First-principles data

[HSE06] SiO2 on Si0.5Ge0.5(001) strained to Si, Si atom (bonded to 1 H at 1.48 Å, 2 O at 1.64 to 1.65 Å and 1 Si at 2.31 Å; bonded to the added H; 0.2 Å into the Si0.5Ge0.5 from the interface) at interstitial H (charge 0; spin moment 1 μB; 0.6 Å into the amorphous SiO2 from the interface) in a stack (remark: one small model of the interface; the alloy is an ordered stand-in; includes a wider rearrangement of the stack): silicon partial atomic charge (IAO scheme, ground state) = 1.13 e